Calculated properties

r²SCAN run on monoclinic ZrO2 (space group P21/c), Pt migration by the interstitial mechanism, path: the lowest for long-range travel along one line, charge +2 (remark: a rival form or path lies close; not checked against measurements) finished: lowest principal value of the saddle's elastic dipole less the ground state's orientation average (positive if it expands the crystal) = -2.1 eV, middle principal value of the saddle's elastic dipole less the ground state's orientation average (positive if it expands the crystal) = 15.2 eV, highest principal value of the saddle's elastic dipole less the ground state's orientation average (positive if it expands the crystal) = 19.0 eV
a collision-limit estimate on PBE0-D3(BJ) run on the gas-phase reaction [ZnCl(OMe)]2 → 2 ZnCl(OMe) (remark: not checked against measurements) finished: log10 of an upper bound on the high-pressure rate constant in s⁻¹ (200 °C) = -1.3, log10 of an upper bound on the high-pressure rate constant in s⁻¹ (300 °C) = 2.3
CCSD(T)//PBE0-D3(BJ) run on gas-phase reaction VI4 + H2O → VI3(OH) + HI (remark: not checked against measurements; the program warned about an electronic state) finished: reaction enthalpy at 298 K = 16.1 kJ/mol
r²SCAN run on amorphous mixed oxide of indium, gallium and zinc in the atomic proportions 5:1:6, 18 O atoms (those within 4 Å of the defect) at an O vacancy with one H 3.7 Å away (charge -1; as H on metal; the missing O was bonded to 2 In and 2 Zn; the metals nearest to the vacant site are Zn at 1.8 Å, In at 2.0 Å, Zn at 2.3 Å, In at 2.7 Å and In at 3.4 Å) (remark: not checked against measurements; a learned potential made the glass; it may ionize in a larger cell; metals trap two of the electrons, and in HSE06 such forms are almost never as stable as charge +1; without the cell's charged background, about 0.2 eV higher per unit of positive charge) finished: mean initial-state O 1s binding-energy shift (relative to the same atoms without the defect) = -0.14 eV
r²SCAN run on Hf0.5Zr0.5O2 (polar orthorhombic Pca2₁) doped with Er on 6.25% of the cation sublattice and charge-balanced by vacancies on 1.56% of O sites, (111) film at +2% biaxial strain, one quasi-random Hf15Zr15Er2O63 cell, uniform polarization reversal through the tetragonal structure (remark: the same calculation in r2SCAN+rVV10 missed its lab check; real films switch at far lower fields) finished: intrinsic coercive field from the path's steepest slope (forward) = 7.0 MV/cm, intrinsic coercive field from the path's steepest slope (backward) = 5.9 MV/cm
PBEsol on rescaled r2SCAN geometries run on PtAl2 (space group Fm-3m), free-standing 0.76 nm diameter [110] nanowire, 11 atoms per repeat, as Al7Pt4, 300 K, current along the wire (remark: not checked against measurements; very sensitive to the Fermi level; run without spin, though it may be magnetic) finished: ballistic conductance = 3.44 G₀, ballistic conductance per cross-sectional area = 0.591 ×10¹⁵ S/m², ratio to the bulk's ballistic conductance per area = 0.665, ratio to the bulk's conductivity (at the same constant relaxation time) = 0.290
HSE run on As vacancy near the interface of Al2O3 on an As-terminated In0.5Ga0.5As(001) surface, 1.1 Å into the In0.5Ga0.5As from interface 1, the upper As-terminated (001) face of In0.5Ga0.5As against Al2O3, at a site bonded to 1 Al + 1 Ga + 1 In (remark: one site in one model; one charge is only metastable; a charge may be bound only by the small cell; this method missed its lab check) finished: vertical level above valence band of In0.5Ga0.5As (charge -1 to 0) = 0.98 eV, relaxation energy after the vertical transition (charge -1 to 0) = 0.08 eV, mass-weighted displacement ΔQ between the charge states (0/-1) = 3.5 amu^½ Å
RPBE//r2SCAN+rVV10 run on H-covered diamond(110), neutral P atom on C's site, 1.07 nm² cell (remark: r2SCAN+rVV10 missed its lab check; a carrier lies partly on the slab's underside; its electronic state is in doubt) finished: segregation energy from the fifth atomic layer to the top atomic layer (negative if favourable) = -1.86 eV, segregation energy from the fifth atomic layer to the second atomic layer (negative if favourable) = -0.49 eV, segregation energy from the fifth atomic layer to the third atomic layer (negative if favourable) = -0.13 eV, segregation energy from the fifth atomic layer to the fourth atomic layer (negative if favourable) = -0.03 eV, segregation energy from the fifth atomic layer to the top atomic layer, with that site's H gone to the gas as ½ H2 (negative if favourable) = -3.36 eV
PBE0-D3(BJ)/SMD//B3LYP-D4 run on aqueous GaF2(H2O)-OGa(OH)2(H2O) + HF + H3O⁺ reaction (Ga–O cleavage, Ga2O3 cluster model), 3 further explicit waters, etchant at 1 mol/L, its parts already together, a path on which the metal first binds the new group (remark: this method missed its lab check; includes the metal's uptake of water; the metal may hold too few waters; forms with a further bridge, which can be much lower, were left out) finished: Gibbs energy of the reactant complex relative to the separated reactants (25 °C) = -34.9 kJ/mol, Gibbs energy of the first transition state relative to the separated reactants (Ga-F forms and H transfer, 25 °C) = -31.3 kJ/mol, Gibbs energy of the first intermediate relative to the separated reactants (with the bond whole and a new group other than water on the metal, 25 °C) = -49.0 kJ/mol, Gibbs energy of the second transition state relative to the separated reactants (H transfer, 25 °C) = -16.0 kJ/mol, Gibbs energy of the second intermediate relative to the separated reactants (with the bond whole and a new group other than water on the metal, 25 °C) = -18.2 kJ/mol, Gibbs energy of the third transition state relative to the separated reactants (Ga-O breaks and H transfer, 25 °C) = -6.1 kJ/mol
PBEsol on rescaled r2SCAN geometries run on NbP (space group I41md, no. 109), freestanding 1.09-nm-thick (112)-oriented thin film, 10 atomic layers, unlike faces with the top one Nb-terminated, with 3.4 H atoms/nm² adsorbed in an ordered layer on the top face, 300 K, current along [1-10] (remark: not checked against measurements; functionals differ widely on its moments) finished: ballistic conductance per width (Fermi level shifted by -0.2 eV) = 1.87 G₀/nm, ballistic conductance per width (Fermi level shifted by -0.1 eV) = 2.46 G₀/nm, ballistic conductance per width (Fermi level shifted by +0.1 eV) = 3.56 G₀/nm, ballistic conductance per width (Fermi level shifted by +0.2 eV) = 3.87 G₀/nm
r2SCAN+rVV10 run on low-cristobalite SiO2(101) carrying 4.9 single (Q³) SiOH groups per 100 Å², reaction O-WF4(OH)* + H2O → O-WF3(OH)2* + HF (co-reactant's ligand exchange; following O-H* + WF6 → O-WF5* + HF and then O-WF5* + H2O → O-WF4(OH)* + HF; the grafted W is bonded to one O of the surface), 1.63 nm² cell finished: zero-point correction to the activation barrier (from the adsorbed state) = -0.03 eV, zero-point correction to the transition-state energy (relative to the separated reactants) = 0.09 eV, zero-point correction to the adsorption energy before reaction = 0.12 eV, zero-point correction to the reaction energy (from the separated reactants to the separated products) = -0.01 eV
r²SCAN run on interstitial H in non-crystalline Ga-Sn oxide of metal ratio Ga:Sn = 1:1, mean over sites (remark: a learned potential made the glass; not checked against measurements; the RPA puts such levels lower in energy; some of its traps are shallow in r2SCAN, and may ionise in a larger cell) finished: transition level below conduction band (+1/-1) = -0.64 eV, transition level below conduction band (+1/-1, after any downhill hop at each charge) = -0.62 eV
r2SCAN on HSE06 geometries run on ZB AsGa, Si-for-Ga substitution paired with the Ga vacancy (Si_Ga–V_Ga), charge -1, spin 1/2, about C1 symmetry, nucleus: Ga with 4 As at 2.46 to 2.49 Å, 5.87 Å from the atom with the most spin (remark: the isotropic part lacks core polarization; in a test radical the isotropic part was over 25% off the all-electron value) finished: isotropic ⁶⁹Ga hyperfine coupling a = 41.5 MHz, axial ⁶⁹Ga hyperfine coupling b (A∥ = a + 2b) = 8.70 MHz
r2SCAN + harmonic transition-state theory run on MoN (space group Pnma, no. 62), migration of the Cl interstitial, at rest Cl takes a site of N and pushes that atom out, in the fastest direction, along [010], under 1 bar of Cl2, as if the solution stayed dilute and no compound formed (remark: not checked against measurements; the defect's cell may have distorted, which slightly raises its energy; the small cell strains the interstitial, raising its energy; the small cell strains the saddle, raising its energy; an unconverged hop may be higher; a lower path may have been missed) finished: log10 of the permeability in atoms/(m s) (100 °C) = -127.8, log10 of the permeability in atoms/(m s) (400 °C) = -63.2, log10 of the permeability in atoms/(m s) (800 °C) = -33.2
HSE06 on r2SCAN geometries run on amorphous mixed oxide of indium, gallium and zinc in the atomic proportions 3:2:1, O atom (bonded to 2 In, 1 Ga and 1 Zn at 1.93 to 2.21 Å), defect-free, quenched sample 5 (remark: such values missed their lab check; a learned potential made the glass) finished: quadrupole coupling C_Q of ¹⁷O = 2.88 MHz
r2SCAN+rVV10 run on hydroxylated α-Al2O3(0001) (5.1 terminal OH/nm², 5.1 bridging OH/nm²), N atom (in C6H8N, which has no bond to the surface; bonded to 3 H and C; donating 3 H bonds to O) of reacted aniline (turned into C6H8N (with H from the slab, with no bond to the surface)), coverage 0.73 per nm² (remark: other products may be lower) finished: shortest bond length N-H = 1.04 Å, longest bond length N-H = 1.07 Å, bond length N-C = 1.45 Å, shortest hydrogen-bond length from H to its acceptor (donated to O) = 1.63 Å, height above the adsorbate-free surface's top heavy atom = 0.8 Å
DFT-LDA run on sphalerite-type Al0.75Sc0.25N with Mg and Si occupying 2.08% and 2.08% of the cation sublattice, respectively, stress-free, one quasi-random Al34Sc12SiMgN48 cell (remark: not checked against measurements) finished: energy relative to the wurtzite phase = 98.7 meV per formula unit
rev-vdW-DF2 with HSE06 band edges run on ordered Mg0.5Zn0.5Se (space group P-4m2, no. 115), Re-for-Zn substitution (Re_Zn), an ordered alloy, with the pure elements as reservoirs (remark: not checked against measurements) finished: formation energy with Fermi level in mid gap = 4.75 eV, most stable charge with Fermi level in mid gap = 1 e
rev-vdW-DF2 run on hydroxylated (001) surface of monoclinic HfO2 with 7.6 bridging OH groups per nm², band of the antisymmetric Hf-O stretch of OH bonded to two Hf (one mode per cell) at the reacting site after the step O-H* + O-MoO2Cl* → (O)2MoO2* + HCl (earlier: MoO2Cl2 binds at O-H and loses Cl as HCl), 1.1 nm² cell (remark: such values missed their lab check in r2SCAN+rVV10; the product may have lower forms; less sure, as it couples to atoms that were held) finished: harmonic wavenumber = 593 cm-1
rev-vdW-DF2//r2SCAN+rVV10 run on Rh(111) clean surface, reaction W(CO)6 → W(CO)5* + CO* (dissociative adsorption), 0.99 nm² cell (remark: not checked against measurements; its electronic state is in doubt; r2SCAN+rVV10's magnetism here may be an artefact) finished: adsorption energy before reaction (negative if bound) = -2.65 eV, reaction energy (from the separated reactants to the product) = -3.66 eV
GGA-PBEsol run on polar orthorhombic (Pca21) ZrO2 with N on 3.12% of the anion sites and compensating vacancies on 1.56% of the O sites, clamped to the polar phase's (001) plane at +2% biaxial strain, in its own lowest orientation, Zr32O61N2 cell (remark: not checked against measurements) finished: shortest edge of the pseudocubic cell = 4.993 Å, middle edge of the pseudocubic cell = 5.155 Å, longest edge of the pseudocubic cell = 5.357 Å
r²SCAN run on Mo-terminated A15 Mo3Si(001) / 7 F atoms per nm² / Mo2Si-terminated A15 Mo3Si(001) junction, listed from the bottom up, close-packed rows parallel (remark: an idealized interface; a lower structure may exist) finished: mean Bader charge of the interlayer's F atoms = -0.76 e, shortest F-Si distance = 1.74 Å, shortest F-Mo distance = 2.06 Å
HSE06-D3(BJ)//r2SCAN+rVV10 run on clean Si(001)-2×1 with +1.5% in-plane biaxial strain, neutral S atom on Si's site, 2.44 nm² cell (remark: r2SCAN+rVV10 missed its lab check; its electronic state is in doubt; may include the trapping of the dopant's carrier; the reference's carrier lies at the surface, so it depends on that one's depth) finished: segregation energy from the ninth atomic layer to the top atomic layer (negative if favourable) = -3.18 eV, segregation energy from the ninth atomic layer to the third atomic layer (under a dimer row) (negative if favourable) = -1.29 eV, segregation energy from the ninth atomic layer to the fourth atomic layer (between the dimer rows) (negative if favourable) = -0.28 eV, segregation energy from the ninth atomic layer to the sixth atomic layer (negative if favourable) = -0.21 eV
r²SCAN run on 4H-SiC (space group P63mc), Ge on Si's site next to interstitial H, on the quasi-cubic site of Si, net spin 1 μB at charge 0 and 0 μB at charge -1 (remark: one charge is never the lowest (negative U); the pair isn't bound at some charges) finished: mass-weighted displacement ΔQ between the charge states (0/-1) = 1.06 amu^½ Å, largest displacement of an atom between the charge states (0/-1) = 0.11 Å
PW6B95-D3(BJ)//ωB97X-D3(BJ) run on gas-phase protonolysis of MeCpPtMe3 by PH3, giving Pt(CH3)3(PH2) and MeCpH, MeCpH: 1-methylcyclopentadiene (remark: the same calculation in ωB97M-V missed its lab check on activation energies) finished: activation enthalpy at 298 K (from separated reactants, singlet path) = 86.9 kJ/mol
HSE06 ΔSCF on r2SCAN geometries run on non-crystalline In-Zn oxide of metal composition In:Zn = 5:1, O atom (neighbours In at 2.12 Å (which has 6 O), In at 2.17 Å (5 O), In at 2.17 Å (5 O), In at 2.43 Å (6 O); 3.64 Å from the defect) at an O vacancy holding one H (charge +1; as H on metal; the missing O was bonded to 3 In; nearest metals In at 1.9 Å, In at 2.0 Å, In at 2.1 Å, Zn at 3.5 Å and In at 3.5 Å) (remark: not checked against measurements; a learned potential made the glass; without the cell's charged background, about 0.2 eV higher per unit of positive charge) finished: core-level O 1s binding-energy shift (relative to its element's mean in the defect-free film) = -0.30 eV
HSE run on slab of GaN with SiO2-covered polar faces, Si atom (bonded to 3 O at 1.58 to 1.60 Å and 1 H at 1.60 Å; bonded to the added H; 1.9 Å into the amorphous SiO2 from the interface at the Ga face (0001) of GaN) at an O vacancy with added H (charge +1; 0.9 Å into the amorphous SiO2 from the interface at the Ga face (0001) of GaN) in a stack (remark: one small model of the interface) finished: intrinsic-atomic-orbital (IAO) charge of Si (ground state) = 1.69 e
RPBE run on Zr diffusion along the coincidence interface of Cu(111) with N-terminated TiN(111), matched at 4:3 surface cells, rotated by 30°, TiN strained by -2.4% and -2.4% (remark: the same calculation in r2SCAN missed its lab check; an idealized interface) finished: energy of the substitutional Zr above the most stable state of Zr there = 0.17 eV, energy of the pair of substitutional Zr and a vacancy on Cu sites above the most stable state of Zr there = 0.00 eV
r2SCAN+rVV10 on rescaled r2SCAN geometries run on Ti2AlC (space group P63/mmc), He trapped at a vacancy of Al, He next to 3 Ti, including the vacancy's formation, He taken from He gas, removed Al referred to the pure element (remark: not checked against measurements) finished: solution energy (without zero-point energy) = 3.78 eV, solution energy (with zero-point energy from r2SCAN) = 3.83 eV
GGA-PBEsol run on clean Ir(111) surface, band of the bend of IrH bonded to 9 Ir (mixed with the skeletal bend at CH bonded to two C and Ir; the lower in wavenumber of 2 such; one mode per cell) at the reacting site before the step C5H5* + H* → CpH (earlier: CpH dissociates at a bond to H), 1.0 nm² cell (remark: not checked against measurements) finished: infrared intensity (per cell, field normal to the surface) = 0.0 km/mol
RPBE on r2SCAN geometries run on RuTi (space group Pm-3m, no. 221), Na diffusing by the vacancy mechanism, on Ti's site, paired with a vacancy of Ti (remark: not checked against measurements; may not be converged with the cell's size) finished: solute-vacancy binding energy (positive if they attract) = -0.38 eV
RPBE//rev-vdW-DF2 run on the reaction 3 Hf(N(CH3)2)4(g) + 4 NH3(g) → Hf3N4(s) + 12 CH3NCH2(g) + 12 H2(g) (remark: this method missed its lab check, putting depositions too far uphill) finished: electronic reaction energy = 11.34 eV, reaction free energy with each gas at 1 bar (200 °C) = -2.35 eV, reaction free energy with each gas at 1 bar (300 °C) = -4.54 eV, reaction free energy with each gas at 1 bar (400 °C) = -6.75 eV